DFT results

Task: estimate the PBE result for a (010) slab of BaPd2SbBi [Pmm2] (17.1 Å film).
Answer: mean nearest-neighbour distance 2.867 Å, extent of the slab's atomic coordinates along the surface normal 15.21 Å and minimum distance between any two atoms 2.643 Å

Task: estimate the PBEsol result for the (001) surface of ZrTiO4 [P2/c] (10.2 Å film).
Answer: mean nearest-neighbour distance 1.931 Å, extent of the slab's atomic coordinates along the surface normal 8.630 Å and minimum distance between any two atoms 1.801 Å

Task: estimate the PBE result for a (100) slab of BaCuSbF [P4/nmm] (4.5 Å film).
Answer: mean nearest-neighbour distance 2.567 Å, extent of the slab's atomic coordinates along the surface normal 3.463 Å and minimum distance between any two atoms 2.562 Å

Q: What does PBEsol give for a (010) slab of TaNbO5 [P2_1/m] (5.7 Å film)?
A: The mean nearest-neighbour distance is 1.874 Å, the extent of the slab's atomic coordinates along the surface normal is 5.169 Å and the minimum distance between any two atoms is 1.808 Å.

Q: What does r2SCAN give for the (100) surface of RuIrO4 [P-421m] (6.7 Å film)?
A: The mean nearest-neighbour distance is 1.927 Å, the extent of the slab's atomic coordinates along the surface normal is 6.348 Å and the minimum distance between any two atoms is 1.887 Å.

Q: What does PBE give for a (001)-oriented film of PdAg2 (about 9 Å thick ({110} on the underlying cubic axes), with Li for the outermost Ag)?
A: The mean nearest-neighbour distance is 2.651 Å, the thickness between the outermost atoms is 6.688 Å and the shortest interatomic distance between a substituted site and the remainder of the film is 2.604 Å.

Task: estimate the PBE result for a (010) slab of PdNi3Si4 [P2_1/m] (5.1 Å film).
Answer: mean nearest-neighbour distance 2.267 Å, extent of the slab's atomic coordinates along the surface normal 3.486 Å and minimum distance between any two atoms 2.215 Å

Q: What does r2SCAN give for a (110) slab of HfSnS4 [Imma] (7.8 Å film)?
A: The mean nearest-neighbour distance is 2.437 Å, the extent of the slab's atomic coordinates along the surface normal is 5.879 Å and the minimum distance between any two atoms is 2.395 Å.

Q: What does r2SCAN give for the (11-20) surface of GaAlAs2 [P3m1] (12.0 Å film)?
A: The mean nearest-neighbour distance is 2.429 Å, the extent of the slab's atomic coordinates along the surface normal is 10.41 Å and the minimum distance between any two atoms is 2.394 Å.

Q: What does PBEsol give for a (110) slab of half-Heusler LuNiSb (6.6 Å film)?
A: The mean nearest-neighbour distance is 2.593 Å, the extent of the slab's atomic coordinates along the surface normal is 4.623 Å and the minimum distance between any two atoms is 2.530 Å.

Task: estimate the PBE+D3(BJ) result for a two-dimensional (2D) nanosheet of HfSSe [P3m1] (1 layer).
Answer: mean nearest-neighbour distance 2.588 Å, thickness between the outermost atoms 3.035 Å and cell parameter a 3.676 Å

Task: estimate the PBEsol result for a two-dimensional (2D) nanosheet of Sc4Sb4Se8TeS3.
Answer: mean nearest-neighbour distance 2.674 Å, thickness between the outermost atoms 6.849 Å, cell parameter a 7.808 Å, average distance between Te and its 3 nearest neighbours 2.815 Å and average distance between S and its 3 nearest neighbours 2.484 Å

Q: What does PBE give for a (100) slab of Y2AlSnGe2 [C2/m] (10.4 Å film)?
A: The mean nearest-neighbour distance is 2.861 Å, the extent of the slab's atomic coordinates along the surface normal is 8.460 Å and the minimum distance between any two atoms is 2.754 Å.

Task: estimate the PBEsol result for a (0001)-oriented film of Mg3Sn (about 10 Å thick, with Zn for the outermost Mg).
Answer: mean nearest-neighbour distance 2.867 Å, thickness between the outermost atoms 7.821 Å and shortest interatomic distance between a substituted site and the remainder of the film 2.916 Å

Task: estimate the PBE result for a (11-20) film of YGa2 (about 8 Å thick, with Li for the outermost Ga).
Answer: mean nearest-neighbour distance 2.727 Å, thickness between the outermost atoms 7.365 Å and shortest interatomic distance between a substituted site and the remainder of the film 2.703 Å

Task: estimate the PBE result for a two-dimensional (2D) nanosheet of SnGeH (with Cl for the outermost H).
Answer: mean nearest-neighbour distance 2.399 Å, thickness between the outermost atoms 8.887 Å and shortest interatomic distance between a substituted site and the remainder of the film 2.352 Å

Q: What does r2SCAN give for the (110) surface of zinc-blende ZnSe [F-43m] (8.0 Å film)?
A: The mean nearest-neighbour distance is 2.400 Å, the extent of the slab's atomic coordinates along the surface normal is 6.377 Å and the minimum distance between any two atoms is 2.388 Å.

Task: estimate the r2SCAN result for a (11-20) slab of ordered In0.5Al0.5P [R3m] (8.0 Å film).
Answer: mean nearest-neighbour distance 2.404 Å, extent of the slab's atomic coordinates along the surface normal 6.837 Å and minimum distance between any two atoms 2.308 Å

Task: estimate the PBE result for a (010) slab of InGaAlAs3 [Imm2] (4.2 Å film).
Answer: mean nearest-neighbour distance 2.463 Å, extent of the slab's atomic coordinates along the surface normal 3.143 Å and minimum distance between any two atoms 2.418 Å

Task: estimate the r²SCAN+rVV10 result for a two-dimensional (2D) nanosheet of ordered WTe1.5S0.5 [Cm] (2 layers).
Answer: mean nearest-neighbour distance 2.563 Å, thickness between the outermost atoms 11.05 Å and mean spacing of neighbouring layers 7.197 Å

Task: estimate the r2SCAN result for a (11-20) slab of MgBe2As2 [P-3m1] (15.1 Å film).
Answer: mean nearest-neighbour distance 2.348 Å, extent of the slab's atomic coordinates along the surface normal 13.51 Å and minimum distance between any two atoms 2.201 Å

Q: What does PBE give for a (10-10) slab of ZrN [P6_3/mmc] (5.5 Å film)?
A: The mean nearest-neighbour distance is 2.206 Å, the extent of the slab's atomic coordinates along the surface normal is 4.064 Å and the minimum distance between any two atoms is 2.185 Å.

Q: What does PBE give for a (001) slab of MnP-type PtSi (6.0 Å film)?
A: The mean nearest-neighbour distance is 2.427 Å, the extent of the slab's atomic coordinates along the surface normal is 4.915 Å and the minimum distance between any two atoms is 2.407 Å.

Q: What does PBEsol give for a (11-20) slab of Co3Ge2 [P-6m2] (3.9 Å film)?
A: The mean nearest-neighbour distance is 2.385 Å, the extent of the slab's atomic coordinates along the surface normal is 2.363 Å and the minimum distance between any two atoms is 2.371 Å.